Calculated properties

Within BLYP, the Co2ZnSn4 (10-11) surface (R-3m) (3.6 Å thick film) is found to have a vacuum work function of 3.8 eV.
the Mo3Co3Al2 (10-10) surface (R32) (8.0 Å thick film) was studied in GGA-PBEsol, where its vacuum work function equals 4.6 eV.
Within HSEsol, the (010) surface of TaV5C6 (C2/m) (4.4 Å film) is found to have a vacuum work function of 4.5 eV.
the Pt2NiSi4 (10-11) surface (R-3m) (9.7 Å thick film) was studied in GGA-PBEsol, where its vacuum work function equals 4.8 eV.
Within GGA-PBEsol, the PtNiCu3 (010) surface (Imm2) (5.3 Å thick film) is found to have a vacuum work function of 5.0 eV.
The (110) surface of Ni2Zr2Ge3 (Cmcm) (7.6 Å film) was studied in r²SCAN, where its vacuum work function equals 3.6 eV.
Within GGA-PBEsol, the Co5Ga4Ge (110) surface (P4/mmm) (8.0 Å thick film) is found to have a vacuum work function of 4.9 eV.
the Ta4Pd (001) surface (Fmmm) (11.1 Å thick film) was studied in GGA-PBEsol, where its vacuum work function equals 5.0 eV.
Within GGA-PBEsol, the CoAuCuSn3 (10-10) surface (P-3m1) (3.5 Å thick film) is found to have a vacuum work function of 4.5 eV.
Within LDA, the PdCo2Ge2 (100) surface (P4/mbm) (6.8 Å thick film) is found to have a vacuum work function of 4.9 eV.
Within rVV10, a two-dimensional crystal of TaPtS2Se2 (Cm) (1 layer thick) (remark: doubtful) is found to have a vacuum work function of 4.9 eV.
the MgYNiCu (110) surface (F-43m) (11.4 Å thick film) was studied in r²SCAN, where its vacuum work function equals 3.2 eV.